DFT results

Formula; Case; Theory; Remark; Shortest edge of the pseudocubic cell [Å]; Middle edge of the pseudocubic cell [Å]; Longest edge of the pseudocubic cell [Å]
tetragonal P42/nmc Hf₀.₂₅Zr₀.₇₅O₂ with Ca substituting 3.12% of the cation sites and charge-compensating vacancies on 1.56% of the O sites; zero stress, one Zr₂₄Hf₇CaO₆₃ special quasirandom structure (SQS); r²SCAN+rVV10; not checked against measurements; 5.083; 5.084; 5.184
tetragonal (P42/nmc) ZrO2; clamped to the polar phase's (001) plane at -1% biaxial strain, in its own lowest orientation; DFT-LDA; not checked against measurements; 4.966; 5.043; 5.161
co-substituted orthorhombic Hf₀.₅Zr₀.₅O₂ (space group Pbcn, No. 60) with 6.25% Y occupancy of the cation sites and 3.12% F occupancy of the anion sites; zero stress, one Hf₁₅Zr₁₅Y₂O₆₂F₂ special quasirandom structure (SQS); r2SCAN meta-GGA; not checked against measurements; 4.979; 5.241; 5.732
monoclinic (P21/c) HfO2; clamped to the polar phase's (101) plane at -2% biaxial strain, in its own lowest orientation; r2SCAN meta-GGA; "not checked against measurements; the monoclinic phase is strongly distorted"; 4.929; 5.187; 5.493
barium-doped HfO₂, antipolar orthorhombic phase (Pbca), 3.12% of cation sites doped, 1.56% of oxygen sites vacant as compensation; in-plane cell vectors of the polar phase's (111) plane scaled by 0% biaxial strain, own orientation of lowest energy, one special quasi-random Hf₃₁BaO₆₃ cell; GGA-PBEsol; not checked against measurements; 5.011; 5.078; 5.246
P21/c monoclinic phase of HfO₂ with Sc dopants at 6.25% of cation sites and charge-neutralizing O vacancies at 1.56% of sites; in-plane cell vectors of the polar phase's (111) plane scaled by 0% biaxial strain, own orientation of lowest energy, one special quasi-random Hf₃₀Sc₂O₆₃ cell; GGA-PBEsol; "not checked against measurements; the monoclinic phase is strongly distorted"; 5.050; 5.159; 5.374
tetragonal P42/nmc ZrO₂ with Gd substituting 6.25% of the cation sites and charge-compensating vacancies on 1.56% of the O sites; in-plane cell vectors of the polar phase's (001) plane scaled by +1% biaxial strain, own orientation of lowest energy, one special quasi-random Zr₃₀Gd₂O₆₃ cell; GGA-PBEsol; "not checked against measurements; the tetragonal cell has distorted in this method"; 5.128; 5.188; 5.315
monoclinic (P21/c) Hf0.5Zr0.5O2 with Si on 18.8% of the cation sites; stress-free, one quasi-random Hf13Zr13Si6O64 cell; r²SCAN+rVV10; "not checked against measurements; the monoclinic phase is strongly distorted"; 5.032; 5.043; 5.332
monoclinic (P21/c) ZrO2 with Ti on 12.5% of the cation sites; clamped to the polar phase's (001) plane at -2% biaxial strain, in its own lowest orientation, one quasi-random Zr28Ti4O64 cell; DFT-LDA; not checked against measurements; 4.872; 5.082; 5.282
cobalt-doped ZrO₂, antipolar orthorhombic phase (Pbca), 9.38% of cation sites doped, 4.69% of oxygen sites vacant as compensation; zero stress, one Zr₂₉Co₃O₆₁ special quasirandom structure (SQS); GGA-PBEsol; "not checked against measurements; a structure wasn't relaxed in its final electronic state"; 5.031; 5.089; 5.196
monoclinic (P21/c) Hf₀.₅Zr₀.₅O₂ where Ta occupies 3.12% of the cation sites and N occupies 1.56% of the anion sites; zero stress, one Zr₁₆Hf₁₅TaO₆₃N special quasirandom structure (SQS); r2SCAN meta-GGA; not checked against measurements; 5.131; 5.196; 5.315
tetragonal (P42/nmc) ZrO2 with Lu on 6.25% of the cation sites and compensating vacancies on 1.56% of the O sites; clamped to the polar phase's (001) plane at -2% biaxial strain, in its own lowest orientation, one quasi-random Zr30Lu2O63 cell; DFT-LDA; not checked against measurements; 4.926; 5.073; 5.111